Computed values

Within HSE06, neutral Cᵢ in ZnNb₃ (Pm3̄n, no. 223) (32-atom cell) is found to have a density of states within about 0.4 eV of the Fermi level of 0.794 states/eV per atom.

The (11-20) surface of Sn2Ge3SeTe4 (R3m) (8.7 Å film) was studied in HISS, where its electron affinity equals 3.92 eV.

Within HSE06, S_Se (site 4 of 8) in Zn₃HgCd₄Se₈ (P3m1, no. 156) (1 in 24) (remark: doubtful: it includes the strain energy of another functional's geometry) is found to have a substitution energy of -0.12 eV.

InAl3P2Sb2 (R3m) was studied in PBEsol, where its hole mass (harmonic mean over directions) equals 0.211 m_e, its shear modulus (Hill average) equals 32.13 GPa, its Young's modulus (Hill average) equals 82.26 GPa, its elastic constant C11 equals 110.7 GPa and its elastic constant C12 equals 39.99 GPa.

Within r2SCAN, neutral Cr_Al in AlCrMnO₄ spinel (Imma, no. 74) (28-atom cell, from the pure elements) (remark: doubtful) is found to have a formation energy of 2.09 eV.

Bi_Te (site 2 of 3) in K₂Sb₂SeTe₃ (P1, no. 1) (1 in 12) was studied in r²SCAN+D3(BJ)-ATM, where its calculated widest gap near the Fermi level equals 0.527 eV and its calculated gap between filled and empty levels equals 0.527 eV.

Sn_Zn in In₅ZnCa (P4/mmm, no. 123) (1 in 4) was studied in WC (remark: doubtful: it includes the strain energy of another functional's geometry), where its substitution energy equals 0.24 eV.

Neutral In_Al in AlGaInN₃ (P6₃mc, no. 186) (48-atom cell, from the pure elements) was studied in TM (remark: doubtful: it includes the strain energy of another functional's geometry), where its formation energy equals 2.78 eV.